{"compound": "zinc telluride", "space_group": "F-43m", "system": "Si incorporated on the Te sublattice, net charge -2 per defect, number density 1 x 10^20/cm^3, scattering by free charge carriers excluded", "method": "PBEsol (partly with r²SCAN force constants) + T-matrix and Boltzmann transport", "remark": "the same calculation in r2SCAN missed its lab check on dopants that give free carriers; the defect's scattering is probably a little low; the change in the bonds probably reaches beyond the atoms calculated", "300 K lattice thermal conductivity with phonon MFPs boundary-limited to 20 nm [W/(m K)]": 2.44, "300 K lattice thermal conductivity with phonon MFPs boundary-limited to 100 nm [W/(m K)]": 4.93, "300 K lattice thermal conductivity with phonon MFPs boundary-limited to 1000 nm [W/(m K)]": 10.3}
{"compound": "Pt atom inserted into amorphous Ni50Zr50", "system": "starting positions at the largest voids, after relaxation, mean over sites", "method": "PBEsol on r²SCAN geometries", "remark": "not checked against measurements; a learned potential made the glass", "solution energy with respect to elemental bulk Pt [eV]": -1.49, "E_sol at the TS of the minimum-barrier hop (vs. bulk Pt) [eV]": -0.35}
{"compound": "amorphous GaZnO_x (Ga/Zn = 2/1)", "system": "Zn atom (bonded to 4 O at 1.98 to 2.02 Å), pristine structure from quench run 7", "method": "r²SCAN with semicore states", "remark": "such values missed their lab check; a learned potential made the glass", "⁶⁷Zn quadrupole coupling constant (C_Q) [MHz]": 12.5}
{"compound": "amorphous Ga-Zn oxide (Ga:Zn = 1:5)", "system": "O atom (bonded to 1 Ga and 3 Zn; 1.71 Å from the defect) at an O vacancy holding two H (charge +2; as one H on metal and a hydroxyl; the missing O was bonded to 4 Zn; nearest metals Zn at 1.9 Å, Zn at 2.0 Å, Zn at 2.4 Å, Zn at 2.7 Å and Zn at 3.5 Å)", "method": "LAK on r²SCAN geometries", "remark": "such values missed their lab check; a learned potential made the glass", "¹⁷O QCC (C_Q) [MHz]": -3.27}
{"compound": "alpha-quartz silicon dioxide", "space_group": "P3221", "system": "Hg incorporated on the Si sublattice, charge -1, spin 1/2, about C2 symmetry, nucleus: O with 1 Si at 1.58 Å and 1 Hg at 2.20 Å, 2.2 Å from the atom with the most spin, mean of 2 alike", "method": "DD-PBE0 on HSE06 geometries", "remark": "the sign means little, as η is near 1", "¹⁷O CQ [MHz]": -5.53}
{"compound": "hydroxylated monoclinic HfO2(001), with 7.6 bridging OH per nm²", "system": "band of the antisymmetric Hf-O stretch of O bonded to three Hf (mixed with the bend of OH bonded to two Hf; the highest in wavenumber of 3 such; one mode per cell) at the reacting site after the step O-H* + O-HfCl3* → (O)2HfCl2* + HCl (earlier: HfCl4 binds at O-H and loses Cl as HCl; one surface proton had also moved), 1.1 nm² cell", "method": "rev-vdW-DF2", "remark": "such values missed their lab check in r2SCAN+rVV10; the product may have lower forms", "harmonic frequency ω [cm-1]": 733}
{"compound": "monoclinic zirconium oxide", "space_group": "P21/c", "system": "F–Nb complex (F_{O}–Nb_{Zr}), charge +1, spin 1/2, on the O site with 3 Zr at a mean 2.09 Å, about C1 symmetry, nucleus: Zr with 7 O at 2.05 to 2.31 Å, 3.5 Å from the atom with the most spin", "method": "DFT-HSE06", "remark": "not checked against measurements", "quadrupolar coupling constant of ⁹¹Zr [MHz]": -27.6, "EFG asymmetry parameter η": 0.15}
{"compound": "Cl-terminated Si0.5Ge0.5(100)-(2×1) (one Cl per dimer atom)", "system": "one impact of a neutral 50 eV Ar atom, perpendicular impact on a slab at 0 K, lateral offsets of 1.58 Å from Cl lying 1.9 Å above the uppermost host atom and 1.82 Å from Si lying 2.5 Å below it, depth positive below that atom", "method": "r²SCAN molecular dynamics", "remark": "one trajectory, not a mean", "shortest projectile–atom distance in the 27.4 fs snapshot [Å]": 2.21, "shortest projectile–atom distance in the 32.1 fs snapshot [Å]": 2.45, "shortest projectile–atom distance in the 61.1 fs snapshot [Å]": 1.49, "shortest projectile–atom distance in the 168.6 fs snapshot [Å]": 2.68, "shortest projectile–atom distance in the 336.6 fs snapshot [Å]": 2.56, "shortest projectile–atom distance in the 543.6 fs snapshot [Å]": 3.23}
{"compound": "CH3CHOH on the Ru(0001) surface at a 2,3-dimethyl-1,3-butadiene precoverage of 1.3 molecules nm⁻²", "system": "1.59 nm² cell, dmbd: 2,3-dimethylbutadiene", "method": "rev-vdW-DF2", "d(C_ads–Ru_surf), shortest [Å]": 2.13, "d(H_ads–Ru_surf), shortest [Å]": 1.97, "d(O_ads–Ru_surf), shortest [Å]": 2.26, "longest C–H bond in the adsorbed species [Å]": 1.16, "d(C–C) in the adsorbate [Å]": 1.52, "r(C–O) within the adsorbate [Å]": 1.49}
{"compound": "bilayer of α-In2Se3-type Al2Te3 (fourfold side down) in AbBcA CaAbC stacking", "system": "anion positions in capital letters, lowest atomic plane first", "method": "HSE06-D3(BJ) on r²SCAN+rVV10 geometries", "remark": "not checked against measurements; rough, as the gap is nearly or fully closed", "electrostatic potential step Δφ across the slab (vacuum above minus below) [mV]": -2831.3}
{"compound": "CHCOH on the (100) surface of rhodium", "method": "optB88-vdW//rev-vdW-DF2", "remark": "the same calculation in rev-vdW-DF2 missed its lab check on binding energies", "adsorption free energy in the harmonic approximation at 200 °C and 10 Pa [eV]": -2.50, "adsorption free energy in the harmonic approximation at 300 °C and 10 Pa [eV]": -2.22, "adsorption free energy in the harmonic approximation at 400 °C and 10 Pa [eV]": -1.94}
{"compound": "hexagonal boron nitride", "system": "B antisite on the N site, at the measured lattice, charge -1, spin 1/2, about C3v symmetry, nucleus: N with 3 B at 1.42 to 1.46 Å, 2.61 Å from the atom with the most spin, mean of 6 alike", "method": "PBEsol on HSE06 geometries", "¹⁴N isotropic hyperfine coupling constant [MHz]": -0.85, "axial part b of the ¹⁴N hyperfine interaction (A∥ = a_iso + 2b) [MHz]": 0.57, "¹⁴N nuclear quadrupole coupling constant [MHz]": -0.81, "Voronoi spin population of the atom [electrons]": 0.012}
{"compound": "reaction IrCp(CO)2* → IrCp(CO)* + CO* on Ir(211) precovered with 5.5 H per nm²", "system": "lateral cell area: 1.82 nm²", "method": "harmonic transition-state theory on r²SCAN+rVV10//rev-vdW-DF2", "remark": "the same calculation in rev-vdW-DF2 missed its lab check on clean surfaces' barriers; an adsorbate's ring lies on the surface, and has nearly left its metal; may be too fast, as any rise to the separated fragments isn't counted", "200 °C forward rate constant, log10(k/s⁻¹)": 12.4, "300 °C forward rate constant, log10(k/s⁻¹)": 12.5, "400 °C forward rate constant, log10(k/s⁻¹)": 12.6}
{"compound": "clean α-Al2O3(0001) surface", "system": "reaction BCl3 → BCl2* + Cl* (dissociative adsorption), lateral cell area of 1.37 nm²", "method": "r²SCAN+rVV10", "R(B-O) in the transition-state geometry, new bond [Å]": 1.36, "R(Cl-Al) in the transition-state geometry, new bond [Å]": 2.19, "d(B–Cl) at the TS (bond cleaved) [Å]": 2.45, "lower bound on the imaginary vibrational wavenumber of the transition state [cm-1]": 123}
{"compound": "single W adatom on Cu(100) with both in-plane lattice constants reduced by 3%", "method": "DFT-PBEsol", "remark": "the same calculation in r2SCAN+rVV10 missed its lab check on metal adatoms; the adatom is metastable, as it's lower once it enters or rearranges the surface; functionals disagree on its spin", "adsorption energy relative to the free atom (negative = bound) [eV]": -4.101}
{"compound": "β-Si3N4(0001) with 6.0 OH and 6.0 NH per nm²", "system": "etch step (*N)2(*NH)Si(OH) + H2O(g) + H2O(g) → (*N)(*NH)Si(OH)2 + *NH + H2O(g) (H2O breaking the Si-N back bond (to *N), with a second H2O as the proton's relay), 1.50 nm² cell", "method": "RPBE//r²SCAN+rVV10", "remark": "not checked against measurements; a better way to the gas may need less; the surface is metastable, as it has a lower form", "desorption energy E_des of the volatile product [eV]": 0.14}
{"compound": "clean InN(11-20)", "system": "reaction C3H8(g) → CH(CH3)2* + H* (dissociative adsorption; CH(CH3)2 goes to the In atom and H to the N atom) at two bonded surface atoms (bare In and bare N), 1.40 nm² cell", "method": "r²SCAN+rVV10", "zero-point vibrational energy (ZPVE) correction to the adsorption energy of the reactant before it reacts [eV]": 0.02}
{"compound": "nickel disilicide", "space_group": "Fm-3m", "system": "Mn in an interstitial position", "method": "PBEsol on r²SCAN geometries", "remark": "not checked against measurements", "Mn defect formation energy (reference: elemental bulk Mn) [eV]": -0.02}
{"compound": "F on O's site in amorphous In-Ga-Zn oxide (In:Ga:Zn = 2:3:1)", "system": "at an O site originally bonded to Ga at 1.94 Å, Ga at 2.06 Å, In at 2.23 Å, In at 2.37 Å", "method": "HSE06 (relaxed in HSE06)", "remark": "a learned potential made the glass; not checked against measurements; one site in one model", "Fermi level, counted upwards from the conduction band minimum, at which the ion takes two electrons and parts into a neutral O vacancy and a distant ion (charge +1) [eV]": 0.81}
{"compound": "tellurium-doped GaP (F-43m) with a dopant concentration of 7.7×10²⁰ atoms/cm³ (3.12% of the phosphorus replaced)", "system": "non-SOC calculation, ordered array of neutral impurities, host at its undoped r2SCAN lattice constants", "method": "LAK on r²SCAN geometries", "remark": "not checked against measurements", "Ω_cell × rms electron–dopant matrix element Mkk′ for k and k′ 1.15 Å⁻¹ apart at 0.03 eV from the band edge [eV Å³]": 96}
{"compound": "fluorinated anatase TiO2(001) (F_term = 4.7 nm⁻²) after exchanging 1.6 O nm⁻² for 2 F each", "system": "removal of one surface atom as TiF4(g), A = 1.28 nm² per surface cell", "method": "r²SCAN+rVV10", "remark": "not checked against measurements; a rebuilt layer, which a real surface needn't reach; an upper bound", "energy required for removal at the least strongly held site found, any ligands being taken from the surface [eV]": 5.03}
{"compound": "splitting of Si3H8* into SiH3SiH2* and SiH3* on the silicon-terminated (10-12) face of NbSi2 already carrying 6.5 adsorbed bromine atoms per square nanometer", "system": "lateral cell area: 1.53 nm²", "method": "r²SCAN+rVV10//rev-vdW-DF2", "remark": "the same calculation in rev-vdW-DF2 missed its lab check on clean surfaces' barriers; the surface itself rearranges; an adsorbed state may be short-lived; the layer rearranges into a higher form than its reference, and a lower one may exist; only an estimate, as no saddle converged", "forward activation barrier from the adsorbed reactant [eV]": 2.38}
{"compound": "P-for-Si substitution at the (101) twin interface in TiSi2 with the C54 structure", "system": "area per solute 0.80 nm², axis convention a < b < c", "method": "DFT-r2SCAN", "remark": "not checked against measurements", "min E_seg vs. substitutional solute in bulk TiSi2 (E_seg < 0: segregation favored) [eV]": 0.10}
{"compound": "N/Mo(100) at a coverage of 10.1 atoms/nm²", "system": "recoil ejection of Mo from the surface, surface-normal outward recoil, Er = 7.634 eV, Mo with 9 Mo-Mo / 4 Mo-N bonds to the surface, 0.25 Å below the topmost atom, lateral cell 0.79 nm², 0 K, one trajectory", "method": "r²SCAN molecular dynamics", "PE gain (t = 176.58 fs) [eV]": 6.66, "PE gain (t = 227.11 fs) [eV]": 6.90}
{"compound": "the reaction MoCl4* → MoCl3* + Cl* on Si-terminated Mo3Si(110) precovered with 3.7 N(CH3)2 per nm²", "system": "1.35 nm² cell", "method": "rev-vdW-DF2", "remark": "the layer rearranges into a higher form than its reference, and a lower one may exist; the search may have missed a lower arrangement of the layer", "Mo-Cl separation at the saddle point for the dissociating bond [Å]": 3.29, "absolute value of the transition-state imaginary frequency, frozen slab [cm-1]": 52, "Bader charge on the adsorbate in the transition state (net) [e]": -1.50, "ZPE correction to the forward barrier [eV]": -0.02}
{"compound": "Al substituting for Cu at the coincidence interface of Al-terminated θ-CuAl2(001) with N-terminated WC-type TaN(0001)", "system": "1.08 nm² per antisite atom, 3:15 surface unit cells, rotation angle 15°, misfit strains of 0.1% and -3.7% taken up by TaN", "method": "DFT-r2SCAN", "remark": "not checked against measurements; an idealized interface, with no sites tried inside the TaN; the conductor would break within itself first; the fracture surfaces are metastable", "free-surface segregation energy in CuAl2, antisite on the CuAl2 fracture surface, referenced to a bulk substitutional site (negative if bound) [eV]": -0.79}
{"compound": "SiO2-on-GaN heterostructure with (1-100) substrate orientation", "system": "Si atom (bonded to 2 O at 1.60 to 1.61 Å, 1 N at 1.84 Å and 1 Si at 2.48 Å; 1.5 Å from the defect's centre; 0.9 Å into the amorphous SiO2 from the interface) at an O vacancy (charge 0; 1.4 Å into the amorphous SiO2 from the interface) in a stack", "method": "DFT-HSE06", "remark": "one small model of the interface", "ground-state IAO charge of Si [e]": 1.34}
{"compound": "Al replacing Zr near the interface of an amorphous ZrO2 layer on amorphous Al2O3", "system": "d = 2.7 Å from interface 1 into a-ZrO2, local coordination 8 × O", "method": "DFT-r2SCAN", "remark": "one site in one model; a metastable level in HSE06; not converged with the cell's size; the same calculation in HSE06 missed its lab check", "Fermi level above the amorphous ZrO2 VBM at which charge states 0 and -1 have equal formation energy [eV]": 0.52}
{"compound": "amorphous In-Zn oxide (In:Zn = 2:1)", "system": "O atom (neighbours Zn at 1.98 Å (which has 4 O), In at 2.17 Å (5 O), In at 2.21 Å (6 O), In at 2.32 Å (6 O); 2.87 Å from the defect) at interstitial H (charge -1; as H on metal; nearest metals In at 1.8 Å, Zn at 2.2 Å, Zn at 2.5 Å, In at 2.7 Å and In at 3.0 Å)", "method": "HSE06 ΔSCF on r²SCAN geometries", "remark": "not checked against measurements; a learned potential made the glass; usually not the lowest form at this charge; includes a lasting rearrangement of the glass; without the cell's charged background, about 0.2 eV higher per unit of positive charge", "oxygen 1s core-level binding energy minus its mean value in the film without defects [eV]": -0.05}
{"compound": "interstitial H in amorphous Al-Sn-Zn oxide (Al:Sn:Zn = 1:2:4)", "method": "DFT-r2SCAN", "remark": "a learned potential made the glass; not checked against measurements; leaves out levels buried in the valence band; some of its traps are shallow in r2SCAN, and may ionise in a larger cell", "standard deviation of the occupied single-particle (Kohn-Sham) defect level across sites, hydroxyl beside two trapped electrons, q = -1 [eV]": 0.41}
{"compound": "Si(001)-(2×1):H surface (termination intact outside the sites involved)", "system": "band of the twist of GeH2 bonded to two Ge (one mode per cell) at the reacting site after the step Ge2H6(g) → Ge2H5* + H* (at the two atoms of one dimer (bare Si and bare Ge)), A_cell = 2.4 nm²", "method": "rev-vdW-DF2", "remark": "the product may have lower forms", "harmonic frequency ω [cm-1]": 604}
{"compound": "adlayer of atomic I on Al-terminated D023-ZrAl3(110)", "system": "lateral cell area: 1.47 nm²", "method": "RPBE//rev-vdW-DF2", "remark": "not checked against measurements; the surface itself rearranges", "adlayer formation energy per adsorbate at 6.1/nm², with gas-phase I2 as the reference state [eV]": -1.18, "adlayer formation energy per adsorbate at 6.8/nm², with gas-phase I2 as the reference state [eV]": -1.06}